DFT results

octafluorocyclobutane adsorbed on bare Si(100), with buckled dimers (p(2×2)), coverage 0.85 per nm², reacted: split into C4F6 (unbound) and 2 × F (on Si), 2 C-F bonds opened | rev-vdW-DF2//r2SCAN+rVV10 (remark: the same calculation in r2SCAN+rVV10 missed its lab check; other products may be lower) | reactive adsorption energy from the gas (negative if exothermic) -4.16 eV
AlCl3 adsorbed on dried amorphous SiO2, with strained, exposed Si and 1.4 free OH per nm², coverage 0.69 per nm², reacted: split into AlCl2 (on O) and Cl (on Si), 1 Al-Cl bond opened | r2SCAN+rVV10 (remark: this method missed its lab check; one small patch, and a learned potential made the glass; counts from the monomer, though the vapour can be largely dimers; the surface is metastable, as it has a lower form; other products may be lower) | reactive adsorption energy from the gas (negative if exothermic) -2.98 eV